Calculated properties

| formula | space group | method | computed energy gap between occupied and unoccupied states [eV] | maximum local spin moment [μ_B] |
|---|---|---|---|---|
| Cs6Li6Fe6AsS11 | No. 1 | HSE | 1.157 | 3.619 |